Computed values

formula  space group  case  functional  result
rhombohedral zirconium nitride Zr3N  R-3c, no. 167  (10-10) face, film thickness 8.1 Å  r2SCAN  density of states within about 0.2 eV of the Fermi energy 0.785 states/eV per atom
monoclinic tungsten molybdenum rhenium selenide WMo2ReSe8  Pm, no. 6  2D sheet, 2-layer-thick film  r2SCAN+D3(BJ)-ATM  density of states within about 0.2 eV of the Fermi energy 0.416 states/eV per atom
trigonal CaScPt2Ga2 intermetallic  P-3m1, no. 164  (11-20) face, film thickness 6.6 Å  HSE06  density of states within about 0.2 eV of the Fermi energy 0.719 states/eV per atom
Hf3NbCN2  I4mm  (100) surface, 11.2 Å film  r2SCAN  density of states within about 0.2 eV of the Fermi energy 0.435 states/eV per atom
monoclinic Ba2In3Bi2 intermetallic  C2/m, no. 12  (100) face, film thickness 5.8 Å  r2SCAN  density of states within about 0.2 eV of the Fermi energy 0.314 states/eV per atom
Pd3Ni  I4/mmm  -  PBEsol+SOC  density of states within about 0.2 eV of the Fermi energy 1.667 states/eV per atom; largest atomic spin magnetic moment 0.859 Bohr magnetons; maximum magnitude of the site-projected orbital moment 0.092 Bohr magnetons
Ta6Nb intermetallic  -  slab cut parallel to the (100) plane, thickness ≈ 10 Å, indexed as {210} in the underlying cubic cell, Hf substituted for the outermost Ta  HSE06  density of states within about 0.2 eV of the Fermi energy 1.129 states/eV per atom
rhombohedral LaYSeS  R3m, no. 160  -  r2SCAN  density of states within about 0.2 eV of the Fermi energy 0.418 states/eV per atom; ⟨vF⟩ 4.834 10⁵ m/s